{"compound": "VPd5", "space_group": "Cmmm", "system": "(010) surface, 11.4 Å film", "method": "DFT (PBEsol)", "magnetic moment per atom [μ_B/atom]": 0.06}
{"compound": "Nb3Ru4Al", "space_group": "P4/mmm", "method": "BEEF-vdW", "remark": "doubtful: it includes the strain energy of another functional's geometry", "ΔEf [eV atom⁻¹]": -0.39}
{"compound": "Cu12NiPt", "space_group": "P-1", "method": "r2SCAN meta-GGA", "calculated Eg [eV]": 0.00}
{"compound": "Cr2FeKO8", "space_group": "C2/m", "method": "DFT (PBEsol)", "remark": "not the ground state", "maximum spin magnetic moment on a single atom [μB]": 3.733}
{"compound": "Nb3Ir", "space_group": "Pm-3n", "system": "Li substituting for Ir, 1 in 8", "method": "vdW-DF2", "DOS within ~0.4 eV of EF [states/eV per atom]": 0.863}
{"compound": "AgBaSSe2Y", "space_group": "Cmcm", "method": "DFT (PBEsol)", "ΔEf [eV atom⁻¹]": -1.65}
{"compound": "calcium pyrotantalate", "space_group": "Fd-3m", "system": "Cu-for-Ta substitution (Cu_Ta), substituted fraction x = 1/8", "method": "DFT (PBEsol)", "remark": "doubtful: the cell isn't fully relaxed", "total magnetic moment per cell [μB]": 0.667, "maximum spin magnetic moment on a single atom [μB]": 0.192}
{"compound": "cobalt antimonate(10-11)", "space_group": "P-31m", "system": "9.4 Å slab", "method": "MACE-MPA-0 (machine-learned potential)", "remark": "not the ground state", "surface energy σ [J/m2]": 0.79}
{"compound": "layered lithium niobite", "system": "Sb-for-Nb substitution (Sb_Nb), substituted fraction x = 1/8", "method": "SCAN+rVV10", "remark": "doubtful: it includes the strain energy of another functional's geometry", "substitution energy [eV]": 6.78}
{"compound": "CuNi5Te8", "space_group": "I-4m2", "system": "neutral Ni monovacancy (V_Ni) (4-fold site), 28-atom supercell", "method": "r2SCAN+rVV10", "DOS within ~0.4 eV of EF [states/eV per atom]": 0.577}
{"compound": "Ca2Ga6Y", "system": "(10-10)-oriented film, thickness ≈ 13 Å, indexed as {11-20} in the underlying hexagonal cell, Cd substituted for the outermost Ca", "method": "DFT-LDA", "DOS within ~0.2 eV of EF [states/eV per atom]": 0.536}
{"compound": "FeO5PZn", "space_group": "P-1", "system": "neutral O monovacancy (V_O) (site 2 of 5), 32-atom supercell", "method": "DFT (PBEsol)", "remark": "doubtful: the moment doesn't fit the electron count, so bands are partly filled on this k-mesh", "calculated largest energy gap near the Fermi level [eV]": 0.369, "calculated HOMO-LUMO energy gap ΔEHL [eV]": 0.000}